{"formula": "VIr8", "case": "slab model of the (110) surface, ~11 Å thick ({100} of the parent cubic lattice)", "xc": "SOGGA", "work function [eV]": 5.34}
{"formula": "SnBiSbTe4", "case": "neutral Sn vacancy (VSn) (site 2 of 2) in a sheet, supercell of 28 atoms", "xc": "HSE06", "work function [eV]": 5.33}
{"formula": "rhombohedral Pt3Cu4", "sg": "R3m, No. 160", "case": "(11-20) face, film 6.7 angstroms in thickness", "xc": "vdW-DF", "work function [eV]": 4.53}
{"formula": "monoclinic TaWS3Se", "sg": "Pm, No. 6", "case": "two-dimensional structure, 3 monolayers", "xc": "r2SCAN+D3(BJ)", "remark": "doubtful", "work function [eV]": 5.69}
{"formula": "tetragonal Ti4Rh5Al", "sg": "P4/mmm, No. 123", "case": "(110) face, film 8.2 angstroms in thickness", "xc": "PBEsol", "work function [eV]": 4.39}
{"formula": "tetragonal SrCrNiP2", "sg": "I-4m2, No. 119", "case": "(100) face, film 3.8 angstroms in thickness", "xc": "HSE06", "remark": "doubtful", "work function [eV]": 4.48}
{"formula": "Ni2H", "sg": "P-3m1", "case": "(10-10) surface, 10.9 Å film", "xc": "HSE06", "remark": "doubtful", "work function [eV]": 3.44}
{"formula": "trigonal Hf2NiCu3Al2", "sg": "P3m1, No. 156", "case": "(11-20) face, film 10.4 angstroms in thickness", "xc": "vdW-DF", "work function [eV]": 4.20}
{"formula": "tetragonal MnAu2Ag", "sg": "I-4m2, No. 119", "case": "(100) face, film 8.0 angstroms in thickness", "xc": "HSE06", "work function [eV]": 4.36}
{"formula": "tetragonal ordered FeGa0.2Al0.8", "sg": "P4/mmm, No. 123", "case": "(110) face, film 8.1 angstroms in thickness", "xc": "PBEsol", "work function [eV]": 4.63}
{"formula": "tetragonal PtAu4Ag4", "sg": "I4/mmm, No. 139", "case": "(001) face, film 6.2 angstroms in thickness", "xc": "HSEsol", "work function [eV]": 4.83}
{"formula": "cubic RuSn", "sg": "Pm-3m, No. 221", "case": "(110) face, film 13.6 angstroms in thickness", "xc": "r2SCAN", "remark": "doubtful", "work function [eV]": 4.66}